MoSTe, two-dimensional (2D) nanosheet, uniaxial ε = -2% along the shortest lattice translation; PBEsol+D3(BJ); E$_{strain}$ 4.900 meV per atom; uniaxial stress (tension positive) -2.603 N/m
MgCdS2 (P3m1), +4.5% uniaxial strain along [11-20], other dimensions held; DFT-PBE; E$_{strain}$ 11.26 meV per atom; uniaxial normal stress (compression negative) 3.401 GPa
GaAl2PAs2 (I-4m2), +3% biaxial strain in the (001) plane; PBE+D3; E$_{strain}$ 13.75 meV per atom; mean in-plane stress σ$_{∥}$ (positive = tensile) 3.156 GPa
In$_{3}$Au (C2/m, No. 12), (001) biaxial strain, ε = -0.75%; PET-MAD-S 1.6 (machine-learned potential) (remark: doubtful: it relaxed to a cell whose proportions differ from the given one's by over 8%); E$_{strain}$ 0.185 meV per atom; mean in-plane stress σ$_{∥}$ (positive = tensile) -0.179 GPa
hexagonal-diamond Ge (P6$_{3}$/mmc, No. 194), under uniaxial strain of +2.4% in the [11$\bar{2}$0] direction; DFT-r2SCAN; E$_{strain}$ 5.278 meV per atom; uniaxial normal stress (compression negative) 3.113 GPa
Sr$_{5}$Si$_{3}$ (I4/mcm, No. 140), +1.5% (001) biaxial strain, out-of-plane dimension fixed; PET-OMat-S (machine-learned potential); E$_{strain}$ 2.948 meV per atom; mean in-plane stress σ$_{∥}$ (positive = tensile) 1.018 GPa
LiKSe (P4/nmm, No. 129), uniaxial [100] strain of +1.6%, laterally clamped; DFT-PBE; E$_{strain}$ 0.914 meV per atom; uniaxial normal stress (compression negative) 0.738 GPa
CuPt-ordered InSb$_{0.5}$As$_{0.5}$, (0001) biaxial strain, ε = -2.4%; DFT-PBEsol; E$_{strain}$ 11.46 meV per atom; mean in-plane stress σ$_{∥}$ (positive = tensile) -2.512 GPa
ordered Mg$_{0.25}$Zn$_{0.75}$S (P3m1, No. 156), (0001) biaxial strain, ε = +3%; MACE-MPA-0+D3(BJ) (machine-learned potential); E$_{strain}$ 14.59 meV per atom; mean in-plane stress σ$_{∥}$ (positive = tensile) 3.697 GPa
CdI$_{2}$, two-dimensional (2D) nanosheet, biaxial in-plane strain ε = +1.6%; MS2; E$_{strain}$ 2.746 meV per atom; average in-plane stress (tensile positive) 0.544 N/m
InLiO$_{2}$ (R$\bar{3}$m, No. 166), under uniaxial strain of +0.75% in the [0001] direction; DFT-PBEsol; E$_{strain}$ 0.146 meV per atom; uniaxial normal stress (compression negative) 0.987 GPa
Si$_{4}$GeC$_{3}$ (Cm, No. 8), under uniaxial strain of -1.5% in the [010] direction; MACE-MPA-0 (machine-learned potential); E$_{strain}$ 2.092 meV per atom; uniaxial normal stress (compression negative) -3.489 GPa
SnGe$_{2}$Se$_{3}$ (C2/m, No. 12), (010) biaxial strain, ε = +1.5%; MACE-MPA-0 (machine-learned potential); E$_{strain}$ 3.163 meV per atom; mean in-plane stress σ$_{∥}$ (positive = tensile) 1.353 GPa
MgCdTe2 (P-4m2), -2.4% uniaxial strain along [001]; DFT-PBE (remark: doubtful: it includes the strain energy of another functional's geometry); E$_{strain}$ 2.948 meV per atom
cuprite-type Ag$_{2}$O, (001) biaxial strain, ε = -0.8%; DFT-PBE; E$_{strain}$ 0.056 meV per atom; mean in-plane stress σ$_{∥}$ (positive = tensile) -0.080 GPa
ordered Ge$_{0.9}$Si$_{0.1}$ (I$\bar{4}$m2, No. 119), +2.4% shear, axes [001] and [100]; DFT-PBEsol; E$_{strain}$ 2.489 meV per atom; τ 1.424 GPa
CuTi (P$\bar{6}$m2, No. 187), (0001) biaxial strain, ε = -1.6%; DFT (LDA) (remark: doubtful); E$_{strain}$ 4.896 meV per atom; mean in-plane stress σ$_{∥}$ (positive = tensile) -4.408 GPa
CoFeB$_{2}$ (P2$_{1}$/m, No. 11), (010) biaxial strain, ε = +2.4%; DFT-PBEsol (remark: doubtful); E$_{strain}$ 10.82 meV per atom
Y2BiO2 (I4/mmm), +0.75% biaxial strain in the (001) plane; DFT-PBE; E$_{strain}$ 1.156 meV per atom; mean in-plane stress σ$_{∥}$ (positive = tensile) 1.311 GPa
alpha-GaN, +3% (11$\bar{2}$0) biaxial strain, out-of-plane dimension fixed; DFT-PBE; E$_{strain}$ 23.66 meV per atom; mean in-plane stress σ$_{∥}$ (positive = tensile) 11.30 GPa
hexagonal WSi2 (P6222), +0.75% biaxial strain in the (10-10) plane; DFT-r2SCAN; E$_{strain}$ 2.482 meV per atom; mean in-plane stress σ$_{∥}$ (positive = tensile) 3.984 GPa
GeSi$_{3}$C$_{3}$Sn (P3m1, No. 156), +3% (0001) biaxial strain, out-of-plane dimension fixed; GFN1-xTB (tight binding); E$_{strain}$ 22.81 meV per atom; mean in-plane stress σ$_{∥}$ (positive = tensile) 8.280 GPa
layered perovskite RuSr$_{2}$O$_{4}$ (I4/mmm, No. 139), (100) biaxial strain, ε = +1%; PET-OMat-S (machine-learned potential); E$_{strain}$ 1.918 meV per atom; mean in-plane stress σ$_{∥}$ (positive = tensile) 2.213 GPa
ordered Li$_{2}$Zr$_{0.5}$Ti$_{0.5}$SiO$_{5}$ (P4mm, No. 99), (001) biaxial strain, ε = -2.4%; rigid-ion Morse (force field) (remark: doubtful: it relaxed to a cell whose proportions differ from the given one's by over 8%); E$_{strain}$ 13.32 meV per atom; mean in-plane stress σ$_{∥}$ (positive = tensile) -8.834 GPa